DFT results

Task: estimate the r²SCAN+rVV10 result for Rb3As7 (space group Cc).
Answer: formation energy from the elements -0.4 eV/atom

Q: What does r²SCAN+U give for KCaCrF6 (space group R3, No. 146)?
A: The formation energy from the elements is -3.5 eV/atom.

Q: What does DFT-r2SCAN give for Li2MoReAl2 (space group P4/nmm, No. 129)?
A: The calculated band gap is 0.0 eV.

Q: What does r²SCAN+rVV10 give for ZrNCl (space group R-3m) (gap: HSE06, wavelength: 589, thickness: 500)?
A: The calculated Kane energy EP of the lowest direct interband transition is 0.03 eV.

Task: estimate the PBEsol+DMFT at 600 K, paramagnetic result for Na2MnO2 (space group Immm, No. 71) (double counting: following, kelvin: 600).
Answer: Eg (DMFT, paramagnetic) 0.0 eV, largest long-lived local moment along one axis in paramagnetic DMFT 4.3 Bohr magnetons and maximum root-mean-square z component of the instantaneous local moment in DMFT 4.36 Bohr magnetons

Q: What does DFT-r2SCAN give for Rb2W3Mo3Te6 (space group P-6)?
A: The formation energy from the elements is -0.5 eV/atom.

Q: What does r²SCAN+rVV10 give for Cs2GeS3 (space group C2/m, No. 12)?
A: The magnetization M is 0.0 μ_B/atom.

Task: estimate the DFT-r2SCAN result for TlAgHgTeSe (space group Pnma).
Answer: calculated smallest direct band-gap energy Eg,dir 0.74 eV

Q: What does r²SCAN+D4 give for P2H4Cl2 (space group P-1, No. 2)?
A: The magnetization M is 0.0 μ_B/atom.

Q: What does r²SCAN+rVV10 give for Ca2TeSe (space group P4/nmm, No. 129)?
A: The ρ is 4.11 g cm⁻³, the formation energy ΔEcp relative to the most competing phases is 31 meV/atom and the cohesion energy is 4.51 eV/atom.

Q: What does DFT-r2SCAN give for LiRu2Cl6 (space group P-31m, No. 162)?
A: The ρ is 3.86 g cm⁻³, the formation energy ΔEcp relative to the most competing phases is 47 meV/atom, the cohesion energy is 3.42 eV/atom and the electronic density of states at the Fermi level N(EF) is 0.67 per eV per atom.

Task: estimate the r²SCAN+U result for AgVF7 (space group Cmcm).
Answer: ρ 3.73 g cm⁻³

Task: estimate the DFT-HSE06 result for CsLuO2 (space group P4/nmm, No. 129).
Answer: calculated smallest direct band-gap energy Eg,dir 4.38 eV

Task: estimate the DFT-r2SCAN result for Mn2ZrN4 (space group Fd-3m, No. 227).
Answer: ρ 5.61 g cm⁻³ and cohesion energy 5.27 eV/atom

Task: estimate the DFT-r2SCAN result for NpSe3 (space group P21/m, No. 11).
Answer: ρ 6.95 g cm⁻³, formation energy ΔEcp relative to the most competing phases -20 meV/atom, cohesion energy 4.27 eV/atom and electronic density of states at the Fermi level N(EF) 0.10 per eV per atom

Measurements on NiMnF6 (LiSbF6 type, R-3) find a saturation moment per atom of 0.569 μB (4.2 K, magnetization vs 1/H).
Task: estimate the DFT-HSE06 result for NiMnF6 (space group Fm-3m).
Answer: magnetization M 0.6 μ_B/atom

Q: What does r²SCAN+U give for Ca2Cr2O5 (space group Ima2, No. 46)?
A: The calculated smallest direct band-gap energy Eg,dir is 1.15 eV.

Task: estimate the DFT-HSE06 result for Li7AsF4 (space group I4/mmm, No. 139).
Answer: calculated band gap 2.4 eV

Task: estimate the DFT-r2SCAN result for GdScCl6 (space group R-3, No. 148).
Answer: largest site-resolved magnetic moment 6.95 Bohr magnetons, μ_0M_s 0.38 T and energy advantage of parallel spin alignment over the best alternative arrangement 0.0 meV per magnetic atom

Q: What does r²SCAN+rVV10 give for ScGaI6 (space group R3, No. 146)?
A: The magnetization M is 0.0 μ_B/atom.

Task: estimate the DFT-HSE06 result for Na2MnH2O (space group Cc, No. 9).
Answer: calculated band gap 3.4 eV

Q: What does r²SCAN+rVV10 give for Rb2Ti4O9 (space group C2/m)?
A: The magnetization M is 0.0 μ_B/atom.

Task: estimate the r²SCAN+rVV10 result for Sc5VC4F4 (space group P3m1).
Answer: formation energy from the elements -2.1 eV/atom

Task: estimate the DFT-r2SCAN result for La3Th4Pt3 (space group P63mc, No. 186).
Answer: magnetization M 0.0 μ_B/atom